First-principles data

When Li6CSe (space group No. 166) is calculated with DFT (PBEsol), the formation enthalpy is -0.20 eV atom⁻¹.
Measurements on LiNbO3 (R3c) find a formation enthalpy of -1338 kJ/mol. When paraelectric LiNbO3 is calculated with DFT (PBEsol) (remark: doubtful: it includes the strain energy of another functional's geometry), the formation enthalpy is -2.61 eV atom⁻¹.
We ran DFT (PBE) on NaBa6Sc (space group P-6m2) and found that its formation enthalpy is 0.18 eV atom⁻¹.
We ran DFT (PBE) on CaGeSn2O6 (space group P4/mmm) and found that its formation enthalpy is -1.53 eV atom⁻¹.